Relaxed structures from a DFT study of Na on Zn's site next to a vacancy of S in ZnS (F-43m)

They can include metastable forms and reference structures, such as a clean host or a free molecule. Learned potentials proposed many of the starting structures, and made any amorphous part.

A periodic cell (NaS127Zn127, charge +1), relaxed in DD-r2SCAN (18.4% exact exchange):
255
Lattice="-10.7866 10.7866 10.7866 10.7866 -10.7866 10.7866 10.7866 10.7866 -10.7866" pbc="T T T"
Na 10.502 10.503 -10.503
Zn 11.171 7.717 -7.717
Zn 7.716 11.172 -7.716
S 9.414 6.723 -6.723
S 6.722 9.415 -6.723
Zn 5.385 5.385 -5.385
Zn 10.781 10.782 -5.351
Zn 10.79 5.345 -5.344
Zn 8.099 8.1 -5.336
Zn 5.344 10.791 -5.344
S 14.823 4.052 -4.052
S 12.133 6.748 -4.052
S 6.747 12.133 -4.052
S 4.052 14.824 -4.052
S 4.043 4.044 -4.044
S 9.424 4.032 -4.031
S 6.74 6.74 -4.044
S 4.031 9.424 -4.031
S 9.441 9.442 -4.024
Zn 5.379 2.688 -2.688
Zn 10.785 2.686 -2.686
Zn 16.182 2.709 -2.709
Zn 2.687 5.38 -2.688
Zn 8.082 5.389 -2.681
Zn 13.485 5.394 -2.694
Zn 5.389 8.082 -2.681
Zn 10.796 8.083 -2.674
Zn 2.685 10.785 -2.686
Zn 8.082 10.797 -2.674
Zn 5.394 13.486 -2.694
Zn 2.708 16.183 -2.709
S 14.834 1.354 -1.354
S 20.157 1.382 -1.382
S 12.131 4.049 -1.353
S 4.048 12.131 -1.353
S 1.354 14.834 -1.354
S 1.382 20.158 -1.382
S 4.034 1.346 -1.345
S 9.433 1.346 -1.346
S 1.345 4.035 -1.345
S 6.735 4.042 -1.348
S 4.042 6.736 -1.348
S 9.437 6.741 -1.347
S 1.345 9.434 -1.346
S 6.74 9.437 -1.347
Zn 5.39 0.008 -0.008
Zn 10.779 0 0.001
Zn 16.137 -0.005 0.005
Zn 2.677 2.678 0.023
Zn 8.083 2.696 0.001
Zn 13.475 2.7 -0.008
Zn 0.007 5.391 -0.007
Zn 5.391 5.391 0.004
Zn 10.784 5.392 0.005
Zn 2.695 8.084 0.001
Zn 8.091 8.092 0.006
Zn -0.001 10.779 0.001
Zn 5.392 10.785 0.005
Zn 2.699 13.475 -0.008
Zn -0.005 16.138 0.005
S 9.437 -1.348 1.348
S 14.81 -1.345 1.345
S 6.739 1.35 1.35
S 12.134 1.35 1.341
S 17.513 1.379 1.316
S 9.435 4.044 1.345
S 4.05 4.051 1.349
S 14.815 4.063 1.334
S 1.349 6.739 1.35
S 6.743 6.743 1.345
S 12.129 6.747 1.346
S -1.348 9.438 1.348
S 4.044 9.436 1.345
S 9.438 9.439 1.349
S 1.349 12.134 1.341
S 6.747 12.13 1.346
S -1.346 14.81 1.345
S 4.062 14.816 1.334
S 1.378 17.514 1.316
S 4.055 -1.351 1.351
S 1.382 1.382 1.416
S -1.352 4.055 1.351
Zn 5.405 -2.692 2.693
Zn 10.78 -2.695 2.695
Zn 16.123 -2.687 2.687
Zn 8.086 0.001 2.692
Zn 13.461 0.01 2.704
Zn 2.754 0.066 2.671
Zn 5.396 2.708 2.694
Zn 10.779 2.694 2.688
Zn 16.139 2.747 2.691
Zn 0.066 2.755 2.671
Zn -2.693 5.405 2.693
Zn 2.708 5.396 2.694
Zn 8.089 5.395 2.691
Zn 13.474 5.406 2.698
Zn 0 8.087 2.692
Zn 5.395 8.089 2.691
Zn 10.787 8.095 2.7
Zn -2.696 10.781 2.695
Zn 2.693 10.78 2.688
Zn 8.095 10.787 2.7
Zn 0.01 13.461 2.704
Zn 5.406 13.474 2.698
Zn -2.688 16.123 2.687
Zn 2.746 16.139 2.691
S 4.042 -4.041 4.041
S 9.442 -4.043 4.044
S 14.831 -4.046 4.047
S 6.747 -1.349 4.047
S 12.134 -1.35 4.046
S 9.44 1.343 4.04
S 14.838 1.346 4.039
S -4.042 4.042 4.041
S 12.139 4.033 4.03
S 6.747 4.05 4.047
S -1.35 6.748 4.047
S 4.05 6.748 4.047
S 9.437 6.74 4.039
S -4.044 9.442 4.044
S 1.343 9.441 4.04
S 6.739 9.437 4.039
S -1.35 12.134 4.046
S 4.032 12.14 4.03
S -4.047 14.831 4.047
S 1.346 14.839 4.039
S 1.378 -1.316 4.06
S -1.316 1.378 4.06
S 4.078 1.359 4.076
S 1.358 4.079 4.076
Zn 5.399 -5.393 5.393
Zn 10.782 -5.395 5.396
Zn 2.746 -2.691 5.434
Zn 8.095 -2.697 5.391
Zn 13.467 -2.704 5.397
Zn 5.421 0.004 5.403
Zn 10.782 -0.002 5.394
Zn -2.691 2.747 5.434
Zn 2.708 2.709 5.391
Zn 8.089 2.687 5.38
Zn 13.481 2.699 5.392
Zn -5.393 5.4 5.393
Zn 0.003 5.421 5.403
Zn 5.393 5.394 5.387
Zn 10.79 5.384 5.366
Zn -2.698 8.096 5.391
Zn 2.687 8.089 5.38
Zn 8.094 8.094 5.381
Zn -5.396 10.782 5.396
Zn -0.002 10.782 5.394
Zn 5.383 10.791 5.366
Zn -2.705 13.468 5.397
Zn 2.699 13.481 5.392
S 9.437 -6.736 6.736
S 12.134 -4.051 6.744
S 6.739 -4.039 6.736
S 9.441 -1.351 6.743
S 12.14 1.345 6.738
S 1.354 1.354 6.739
S 9.453 4.029 6.724
S 4.052 4.052 6.75
S -4.039 6.74 6.737
S 6.745 6.746 6.744
S 12.145 6.711 6.708
S -6.737 9.438 6.736
S -1.351 9.442 6.743
S 9.435 9.436 6.732
S 4.029 9.453 6.724
S -4.051 12.135 6.744
S 1.344 12.14 6.738
S 6.711 12.145 6.708
S 4.062 -1.333 6.758
S 6.756 1.353 6.754
S -1.334 4.063 6.758
S 1.352 6.757 6.754
Zn 8.095 5.353 8.04
Zn 5.352 8.096 8.04
Zn 10.853 8.116 8.032
Zn 8.115 10.853 8.032
Zn 10.763 -8.109 8.109
Zn 8.092 -5.39 8.079
Zn 5.406 -2.697 8.099
Zn 10.786 -2.703 8.091
Zn 2.699 0.008 8.098
Zn 8.098 -0.007 8.093
Zn 0.008 2.7 8.098
Zn 5.394 2.695 8.088
Zn 10.794 2.689 8.087
Zn -2.698 5.406 8.099
Zn 2.694 5.394 8.088
Zn -5.391 8.093 8.079
Zn -0.007 8.099 8.093
Zn -8.11 10.764 8.109
Zn -2.704 10.786 8.091
Zn 2.688 10.795 8.087
S 6.711 -6.708 9.428
S 4.032 -4.03 9.434
S 9.437 -4.047 9.437
S 1.349 -1.341 9.439
S 6.747 -1.346 9.443
S -1.342 1.35 9.439
S 9.445 1.348 9.437
S 4.049 1.354 9.442
S -4.03 4.033 9.434
S 1.353 4.049 9.442
S 6.748 4.052 9.44
S -6.708 6.711 9.428
S -1.346 6.747 9.444
S 4.052 6.748 9.44
S 9.47 6.727 9.408
S -4.048 9.437 9.437
S 1.347 9.446 9.437
S 6.727 9.471 9.408
Zn 7.716 7.717 10.402
Zn 8.115 -8.032 10.72
Zn -8.033 8.116 10.72
Zn 5.383 -5.365 10.783
Zn 2.693 -2.688 10.793
Zn 8.095 -2.7 10.786
Zn -0.001 0 10.794
Zn 5.392 -0.005 10.788
Zn -2.689 2.694 10.794
Zn 2.685 2.686 10.788
Zn 8.083 2.675 10.777
Zn 5.344 5.345 10.783
Zn -5.366 5.384 10.783
Zn -0.005 5.392 10.789
Zn -2.7 8.095 10.786
Zn 2.674 8.083 10.777
S 6.739 -4.039 12.136
S 4.044 -1.345 12.138
S 1.345 1.346 12.14
S 6.74 1.348 12.136
S -1.345 4.044 12.138
S 4.031 4.032 12.149
S -4.04 6.74 12.136
S 1.347 6.741 12.136
S 6.722 6.723 12.158
Zn 5.395 -2.691 13.484
Zn 2.695 0 13.49
Zn -0.001 2.696 13.49
Zn 5.389 2.681 13.491
Zn -2.691 5.395 13.484
Zn 2.681 5.389 13.491
S 4.05 -4.047 14.825
S 1.349 -1.349 14.834
S -1.35 1.35 14.834
S 4.042 1.348 14.838
S 1.348 4.042 14.838
S -4.048 4.05 14.825
Zn 2.708 -2.694 16.177
Zn 0.007 0.008 16.183
Zn -2.694 2.708 16.177
Zn 2.687 2.688 16.194
S 1.345 1.346 17.539

A periodic cell (NaS127Zn127, charge -1), relaxed in DD-r2SCAN (18.4% exact exchange):
255
Lattice="-10.7866 10.7866 10.7866 10.7866 -10.7866 10.7866 10.7866 10.7866 -10.7866" pbc="T T T"
Na 10.521 10.521 -10.521
Zn 10.406 8.261 -8.261
Zn 8.26 10.407 -8.261
S 12.028 9.417 -6.851
S 9.417 12.029 -6.851
S 14.81 6.756 -6.756
S 6.756 14.81 -6.756
S 9.405 6.749 -6.749
S 6.749 9.406 -6.749
Zn 13.408 8.115 -5.471
Zn 8.114 13.409 -5.471
Zn 5.385 5.386 -5.386
Zn 10.781 5.415 -5.414
Zn 16.159 5.406 -5.405
Zn 8.07 8.071 -5.375
Zn 5.414 10.782 -5.414
Zn 10.781 10.782 -5.441
Zn 5.405 16.159 -5.405
S 9.444 4.052 -4.052
S 12.126 6.753 -4.058
S 4.052 9.445 -4.052
S 9.436 9.437 -4.053
S 6.753 12.127 -4.059
S 4.041 4.041 -4.041
S 14.824 4.049 -4.049
S 6.729 6.73 -4.027
S 4.049 14.824 -4.049
Zn 5.388 2.691 -2.691
Zn 10.79 2.7 -2.699
Zn 16.183 2.699 -2.698
Zn 2.69 5.388 -2.691
Zn 8.094 5.388 -2.69
Zn 13.475 5.403 -2.708
Zn 5.387 8.095 -2.69
Zn 10.781 8.096 -2.703
Zn 2.699 10.79 -2.699
Zn 8.096 10.782 -2.703
Zn 5.402 13.476 -2.708
Zn 2.698 16.183 -2.698
S 4.046 1.352 -1.352
S 9.437 1.352 -1.351
S 1.352 4.047 -1.352
S 1.351 9.437 -1.351
S 6.746 14.82 -1.35
S 14.851 1.337 -1.337
S 6.744 4.045 -1.347
S 12.143 4.043 -1.348
S 17.507 4.057 -1.343
S 4.044 6.744 -1.347
S 9.443 6.742 -1.345
S 14.82 6.746 -1.35
S 6.742 9.444 -1.345
S 4.043 12.143 -1.348
S 1.337 14.852 -1.337
S 4.057 17.508 -1.343
Zn 5.372 -0.003 0.003
Zn 10.784 0.003 -0.002
Zn 16.227 -0.005 0.005
Zn 2.69 2.69 0.018
Zn 8.083 2.693 0.004
Zn 13.499 2.691 0.001
Zn 18.881 2.678 -0.026
Zn -0.003 5.373 0.003
Zn 5.399 5.399 0.003
Zn 10.791 5.39 0.003
Zn 16.17 5.396 0.001
Zn 2.692 8.084 0.004
Zn 8.095 8.096 0.002
Zn 13.477 8.091 0.002
Zn 0.002 10.785 -0.002
Zn 5.389 10.792 0.003
Zn 2.69 13.499 0.001
Zn 8.091 13.478 0.002
Zn -0.005 16.227 0.005
Zn 5.395 16.17 0.001
Zn 2.677 18.881 -0.026
S 9.432 -1.345 1.345
S 12.135 1.347 1.346
S 9.437 4.043 1.349
S 6.748 6.749 1.349
S -1.345 9.433 1.345
S 4.043 9.437 1.349
S 1.346 12.136 1.346
S 4.036 -1.351 1.351
S 14.839 -1.35 1.35
S 17.637 1.242 1.37
S 6.736 1.348 1.352
S 1.406 1.406 1.396
S -1.351 4.036 1.351
S 14.866 4.008 1.358
S 4.062 4.063 1.352
S 1.348 6.737 1.352
S 12.145 6.729 1.355
S 9.441 9.442 1.354
S 6.729 12.146 1.355
S -1.35 14.84 1.35
S 4.008 14.867 1.358
S 1.242 17.638 1.37
Zn 5.383 -2.686 2.686
Zn 10.784 -2.691 2.691
Zn 16.161 -2.716 2.716
Zn 2.677 0.027 2.692
Zn 8.084 0.006 2.702
Zn 13.489 -0.005 2.691
Zn 16.257 2.622 2.672
Zn 0.026 2.678 2.692
Zn 5.384 2.698 2.705
Zn 10.784 2.691 2.696
Zn -2.686 5.384 2.686
Zn 2.698 5.385 2.705
Zn 8.088 5.393 2.7
Zn 13.505 5.367 2.694
Zn 0.005 8.085 2.702
Zn 5.393 8.088 2.7
Zn 10.792 8.084 2.702
Zn -2.692 10.785 2.691
Zn 2.69 10.785 2.696
Zn 8.084 10.792 2.702
Zn -0.005 13.489 2.691
Zn 5.367 13.506 2.694
Zn -2.716 16.162 2.716
Zn 2.622 16.257 2.672
S 9.437 -4.038 4.038
S 6.741 -1.349 4.048
S 12.132 -1.343 4.045
S 14.845 1.34 4.034
S 12.136 4.034 4.041
S -1.35 6.742 4.048
S 9.437 6.739 4.045
S 14.837 6.73 4.044
S -4.038 9.438 4.038
S 6.738 9.437 4.045
S -1.344 12.132 4.044
S 4.033 12.137 4.041
S 1.34 14.845 4.034
S 6.73 14.837 4.044
S 14.813 -4.057 4.057
S 4.056 1.343 4.066
S 9.431 1.359 4.058
S 1.343 4.057 4.066
S 6.743 4.051 4.057
S 4.05 6.743 4.057
S 1.359 9.432 4.058
S 12.134 9.435 4.05
S 9.434 12.135 4.05
S -4.057 14.813 4.057
Zn 10.784 -5.387 5.388
Zn 8.086 -2.698 5.394
Zn 13.477 -2.692 5.399
Zn 5.395 -0.001 5.403
Zn 10.784 0.005 5.397
Zn 2.698 2.699 5.39
Zn 8.092 2.719 5.42
Zn 13.495 2.689 5.384
Zn -0.001 5.396 5.403
Zn 5.405 5.406 5.414
Zn 10.785 5.384 5.391
Zn -2.699 8.087 5.394
Zn 2.719 8.093 5.42
Zn 8.1 8.101 5.403
Zn 13.484 8.082 5.402
Zn -5.388 10.784 5.388
Zn 0.005 10.784 5.397
Zn 5.383 10.786 5.391
Zn 10.783 10.784 5.414
Zn -2.692 13.477 5.399
Zn 2.689 13.495 5.384
Zn 8.081 13.485 5.402
S 9.434 -6.724 6.724
S 6.73 -4.043 6.736
S 12.133 -4.042 6.742
S 4.008 -1.358 6.706
S 9.438 -1.349 6.744
S 1.337 1.337 6.721
S 12.134 1.357 6.744
S -1.359 4.008 6.706
S 4.049 4.049 6.749
S -4.044 6.73 6.736
S 12.129 6.721 6.73
S -6.724 9.435 6.724
S -1.35 9.438 6.744
S -4.043 12.134 6.742
S 1.356 12.134 6.744
S 6.72 12.13 6.73
S 6.745 1.35 6.753
S 9.428 4.08 6.779
S 1.35 6.746 6.753
S 6.756 6.756 6.763
S 4.08 9.429 6.779
S 9.435 9.436 6.751
Zn 10.768 -8.096 8.096
Zn 8.081 -5.402 8.089
Zn 5.367 -2.694 8.068
Zn 10.782 -2.703 8.094
Zn 2.69 0 8.074
Zn 8.091 -0.002 8.096
Zn -0.001 2.691 8.074
Zn 5.402 2.709 8.097
Zn 10.786 2.713 8.096
Zn -2.695 5.367 8.068
Zn 2.708 5.403 8.097
Zn -5.403 8.082 8.089
Zn -0.003 8.091 8.096
Zn 10.813 8.095 8.109
Zn -8.097 10.768 8.096
Zn -2.704 10.783 8.094
Zn 2.712 10.786 8.096
Zn 8.094 10.813 8.109
Zn 8.114 5.471 8.165
Zn 5.47 8.115 8.165
S 9.39 -9.38 9.38
S 9.434 -4.05 9.439
S 6.729 -1.355 9.428
S 1.346 -1.346 9.437
S -1.346 1.347 9.437
S 4.043 1.348 9.43
S 9.44 1.349 9.44
S 1.347 4.043 9.43
S 6.753 4.059 9.447
S -1.355 6.729 9.428
S 4.058 6.753 9.447
S -9.381 9.39 9.381
S -4.051 9.435 9.439
S 1.349 9.441 9.44
S 9.417 6.851 9.545
S 6.851 9.417 9.545
Zn 8.084 -2.702 10.781
Zn 0.002 0.003 10.789
Zn 5.389 -0.002 10.782
Zn 2.699 2.7 10.783
Zn 8.096 2.703 10.792
Zn -0.003 5.39 10.782
Zn 5.414 5.415 10.792
Zn -2.702 8.084 10.781
Zn 2.702 8.096 10.792
Zn 8.261 8.261 11.167
S 6.738 -4.045 12.136
S 4.043 -1.349 12.136
S 6.742 1.346 12.13
S 1.351 1.352 12.136
S -1.349 4.043 12.136
S 4.052 4.052 12.129
S -4.045 6.739 12.136
S 1.345 6.742 12.13
S 6.749 6.749 12.168
Zn 5.393 -2.7 13.485
Zn 2.692 -0.004 13.49
Zn -0.004 2.693 13.49
Zn 5.387 2.691 13.479
Zn -2.7 5.393 13.485
Zn 2.69 5.388 13.479
S 4.044 1.347 14.829
S 1.346 4.045 14.829
Zn 2.69 2.691 16.185
S 1.352 1.352 17.527

A periodic cell (NaS127Zn127, charge +1), relaxed in r2SCAN:
255
Lattice="-10.7804 10.7804 10.7804 10.7804 -10.7804 10.7804 10.7804 10.7804 -10.7804" pbc="T T T"
Na 10.463 10.464 -10.464
Zn 11.164 7.713 -7.713
Zn 7.712 11.165 -7.713
S 9.408 6.719 -6.719
S 6.719 9.408 -6.719
Zn 5.382 5.382 -5.382
Zn 10.784 5.343 -5.343
Zn 8.095 8.095 -5.333
Zn 5.343 10.785 -5.343
Zn 10.775 10.775 -5.348
S 4.041 4.041 -4.041
S 9.419 4.03 -4.029
S 14.815 4.05 -4.05
S 6.735 6.736 -4.042
S 12.126 6.744 -4.049
S 4.029 9.42 -4.029
S 9.436 9.436 -4.02
S 6.743 12.127 -4.049
S 4.049 14.816 -4.05
Zn 5.376 2.686 -2.686
Zn 10.779 2.685 -2.684
Zn 16.174 2.707 -2.707
Zn 2.686 5.377 -2.686
Zn 8.078 5.386 -2.68
Zn 13.478 5.391 -2.693
Zn 5.386 8.078 -2.68
Zn 10.79 8.078 -2.672
Zn 2.684 10.78 -2.684
Zn 8.078 10.791 -2.672
Zn 5.391 13.479 -2.693
Zn 2.707 16.174 -2.707
S 14.826 1.354 -1.353
S 20.156 1.374 -1.374
S 12.124 4.047 -1.352
S 4.046 12.125 -1.352
S 1.353 14.826 -1.353
S 1.374 20.156 -1.374
S 4.032 1.345 -1.345
S 9.428 1.346 -1.345
S 1.345 4.032 -1.345
S 6.731 4.04 -1.347
S 4.04 6.732 -1.347
S 9.431 6.737 -1.346
S 1.345 9.428 -1.345
S 6.736 9.432 -1.346
Zn 5.387 0.008 -0.008
Zn 10.773 0 0.001
Zn 16.128 -0.005 0.005
Zn 2.674 2.674 0.022
Zn 8.079 2.695 0
Zn 13.468 2.698 -0.007
Zn 0.008 5.388 -0.008
Zn 5.387 5.388 0.004
Zn 10.779 5.389 0.005
Zn 2.694 8.079 0
Zn 8.086 8.087 0.006
Zn -0.001 10.773 0
Zn 5.389 10.779 0.005
Zn 2.698 13.468 -0.007
Zn -0.006 16.128 0.005
S 4.052 -1.349 1.35
S 9.432 -1.347 1.347
S 14.8 -1.344 1.344
S 6.735 1.349 1.348
S 12.126 1.349 1.341
S 17.505 1.378 1.313
S 4.046 4.047 1.347
S 9.43 4.042 1.344
S -1.35 4.053 1.35
S 14.808 4.06 1.334
S 1.349 6.736 1.348
S 6.739 6.739 1.344
S 12.123 6.743 1.346
S -1.347 9.432 1.347
S 4.042 9.43 1.344
S 9.433 9.434 1.348
S 1.349 12.127 1.341
S 6.742 12.124 1.346
S -1.345 14.801 1.344
S 4.059 14.809 1.334
S 1.377 17.506 1.313
S 1.374 1.374 1.405
Zn 5.401 -2.69 2.69
Zn 10.774 -2.694 2.694
Zn 16.113 -2.685 2.685
Zn 8.082 0.001 2.69
Zn 13.453 0.011 2.703
Zn 2.75 0.069 2.665
Zn 5.393 2.707 2.692
Zn 10.773 2.693 2.687
Zn 16.132 2.743 2.689
Zn 0.069 2.751 2.665
Zn -2.691 5.402 2.69
Zn 2.706 5.393 2.692
Zn 8.084 5.393 2.69
Zn 13.467 5.403 2.696
Zn 0.001 8.082 2.69
Zn 5.392 8.085 2.69
Zn 10.781 8.091 2.698
Zn -2.694 10.775 2.694
Zn 2.692 10.774 2.687
Zn 8.09 10.782 2.698
Zn 0.01 13.453 2.703
Zn 5.402 13.467 2.696
Zn -2.686 16.113 2.685
Zn 2.742 16.133 2.689
S 4.041 -4.038 4.039
S 9.436 -4.041 4.042
S 14.822 -4.044 4.045
S 6.743 -1.348 4.044
S 12.126 -1.349 4.044
S 9.435 1.343 4.038
S 14.829 1.346 4.037
S -4.039 4.041 4.039
S 6.743 4.048 4.044
S 12.132 4.031 4.028
S -1.349 6.744 4.044
S 4.047 6.744 4.044
S 9.432 6.737 4.037
S -4.042 9.437 4.042
S 1.343 9.435 4.038
S 6.736 9.432 4.037
S -1.349 12.127 4.044
S 4.031 12.132 4.028
S -4.045 14.822 4.045
S 1.346 14.83 4.037
S 1.377 -1.313 4.055
S -1.313 1.378 4.056
S 4.075 1.358 4.071
S 1.357 4.075 4.071
Zn 5.396 -5.39 5.39
Zn 10.776 -5.393 5.393
Zn 2.742 -2.689 5.428
Zn 8.091 -2.696 5.388
Zn 13.46 -2.702 5.394
Zn 5.416 0.004 5.399
Zn 10.775 -0.001 5.391
Zn -2.69 2.743 5.428
Zn 2.707 2.707 5.387
Zn 8.084 2.687 5.378
Zn 13.473 2.698 5.39
Zn -5.39 5.397 5.39
Zn 0.003 5.417 5.399
Zn 5.39 5.391 5.384
Zn 10.784 5.382 5.364
Zn -2.696 8.091 5.388
Zn 2.686 8.084 5.378
Zn 8.09 8.09 5.379
Zn -5.393 10.776 5.393
Zn -0.002 10.776 5.391
Zn 5.381 10.784 5.364
Zn -2.703 13.46 5.394
Zn 2.698 13.473 5.389
S 9.433 -6.733 6.734
S 6.736 -4.037 6.733
S 12.127 -4.048 6.74
S 9.436 -1.35 6.739
S 12.132 1.345 6.734
S 1.353 1.354 6.735
S 6.752 1.352 6.749
S 4.049 4.05 6.745
S 9.446 4.028 6.721
S -4.037 6.736 6.733
S 6.742 6.742 6.739
S 12.138 6.709 6.705
S 1.351 6.752 6.749
S -6.734 9.433 6.734
S -1.351 9.436 6.739
S 4.028 9.447 6.721
S 9.43 9.431 6.728
S -4.049 12.128 6.74
S 1.344 12.133 6.734
S 6.709 12.138 6.705
S 4.059 -1.333 6.753
S -1.334 4.06 6.753
Zn 8.091 5.353 8.038
Zn 5.352 8.091 8.038
Zn 10.849 8.115 8.03
Zn 8.115 10.85 8.03
Zn 10.758 -8.106 8.106
Zn 8.088 -5.387 8.074
Zn 5.402 -2.696 8.094
Zn 10.78 -2.701 8.086
Zn 2.698 0.007 8.093
Zn 8.093 -0.007 8.088
Zn 0.007 2.698 8.093
Zn 5.391 2.693 8.082
Zn 10.787 2.688 8.083
Zn -2.697 5.403 8.094
Zn 2.692 5.391 8.082
Zn -5.388 8.089 8.074
Zn -0.007 8.094 8.088
Zn -8.107 10.758 8.106
Zn -2.702 10.78 8.086
Zn 2.687 10.788 8.083
S 6.709 -6.705 9.423
S 4.031 -4.028 9.429
S 9.432 -4.045 9.431
S 1.349 -1.34 9.434
S 6.742 -1.345 9.437
S -1.341 1.349 9.434
S 9.44 1.347 9.431
S 4.046 1.352 9.436
S -4.029 4.031 9.429
S 1.352 4.047 9.436
S 6.744 4.049 9.434
S -6.706 6.709 9.423
S -1.346 6.743 9.437
S 4.049 6.744 9.434
S 9.467 6.725 9.403
S -4.045 9.432 9.431
S 1.346 9.44 9.431
S 6.725 9.468 9.403
Zn 7.713 7.713 10.397
Zn 8.115 -8.029 10.711
Zn -8.03 8.115 10.711
Zn 5.381 -5.363 10.777
Zn 2.692 -2.687 10.787
Zn 8.09 -2.698 10.779
Zn -0.001 0 10.788
Zn 5.389 -0.005 10.782
Zn -2.687 2.693 10.787
Zn 2.684 2.685 10.781
Zn 8.078 2.673 10.77
Zn 5.343 5.343 10.776
Zn -5.364 5.382 10.777
Zn -0.005 5.389 10.782
Zn -2.699 8.091 10.779
Zn 2.672 8.078 10.77
S 6.736 -4.037 12.129
S 4.042 -1.344 12.131
S 1.345 1.346 12.133
S 6.736 1.346 12.129
S -1.345 4.042 12.131
S 4.029 4.03 12.141
S -4.037 6.737 12.129
S 1.346 6.737 12.129
S 6.719 6.719 12.153
Zn 5.392 -2.689 13.476
Zn 2.694 0 13.482
Zn -0.001 2.695 13.482
Zn 5.386 2.68 13.483
Zn -2.69 5.393 13.476
Zn 2.679 5.386 13.483
S 4.047 -4.044 14.817
S 1.349 -1.348 14.825
S -1.349 1.349 14.825
S 4.04 1.347 14.829
S -4.045 4.048 14.817
S 1.347 4.04 14.829
Zn 2.706 -2.692 16.168
Zn 0.008 0.008 16.173
Zn -2.692 2.707 16.168
Zn 2.686 2.686 16.184
S 1.345 1.345 17.529
